| Formula | Space group | expt. | Theory | Remark | Result |
|---|---|---|---|---|---|
| CuCNH2S2 | P212121 | - | r²SCAN | - | electronic part of the relative permittivity (ε_el) 5.32; ε_ionic 1.36; refractive index 2.31; birefringence δ 0.503; sub-bandgap reflectance 0.156; optical polarizability 13.2 Å³ per formula unit |
| As2BaMgSr | #36 | - | HSE | - | electronic part of the relative permittivity (ε_el) 7.74; refractive index 2.78; birefringence δ 0.069; sub-bandgap reflectance 0.222; optical polarizability 25.0 Å³ per formula unit |
| sigma-nickel pyrophosphate | - | - | r2SCAN+U and HSE06 | - | electronic part of the relative permittivity (ε_el) 3.13; ε_ionic 4.60; refractive index 1.77; birefringence δ 0.012; sub-bandgap reflectance 0.077; optical polarizability 11.4 Å³ per formula unit |
| Ba2O5Ru | #107 | - | r²SCAN | - | electronic part of the relative permittivity (ε_el) 4.29; ε_ionic 6.83; refractive index 2.07; birefringence δ 0.087; sub-bandgap reflectance 0.121; optical polarizability 17.4 Å³ per formula unit |
| Ti4SnO10 | P-1 | - | r²SCAN | has imaginary modes | electronic part of the relative permittivity (ε_el) 6.11; refractive index 2.47; birefringence δ 0.235; sub-bandgap reflectance 0.180; optical polarizability 24.3 Å³ per formula unit; ω_LO,max 809 cm^-1 |
| Bi2CuKS4 | #36 | - | r²SCAN | - | electronic part of the relative permittivity (ε_el) 9.91; ε_ionic 84.3; refractive index 3.15; birefringence δ 0.378; sub-bandgap reflectance 0.268; optical polarizability 35.6 Å³ per formula unit |
| Ba2GeS10Sb4 | #135 | - | r2SCAN and r2SCAN+rVV10 | - | electronic part of the relative permittivity (ε_el) 6.95; ε_ionic 13.3; refractive index 2.64; birefringence δ 0.073; sub-bandgap reflectance 0.202; optical polarizability 69.9 Å³ per formula unit |
| GaAlP2 | P-4m2 | - | r²SCAN | - | electronic part of the relative permittivity (ε_el) 8.33; ε_ionic 2.13; refractive index 2.89; birefringence δ 0.003; sub-bandgap reflectance 0.236; optical polarizability 13.8 Å³ per formula unit |
| AgI3Tl2 | #148 | - | HSE | - | electronic part of the relative permittivity (ε_el) 6.10; refractive index 2.47; birefringence δ 0.026; sub-bandgap reflectance 0.179; optical polarizability 31.0 Å³ per formula unit |
| AgInO5Se | #15 | - | r²SCAN | has imaginary modes | electronic part of the relative permittivity (ε_el) 3.75; refractive index 1.94; birefringence δ 0.073; sub-bandgap reflectance 0.102; optical polarizability 12.9 Å³ per formula unit; ω_LO,max 885 cm^-1 |
| kotoite-type manganese orthoborate | - | refractive index 1.794 (jimboite, at 589 nm, middle principal value) | HSE | - | electronic part of the relative permittivity (ε_el) 3.29; refractive index 1.81; birefringence δ 0.030; sub-bandgap reflectance 0.084; optical polarizability 12.0 Å³ per formula unit |
| lanthanum orthotellurate | #19 | - | HSE | - | electronic part of the relative permittivity (ε_el) 3.64; refractive index 1.91; birefringence δ 0.019; sub-bandgap reflectance 0.097; optical polarizability 15.2 Å³ per formula unit |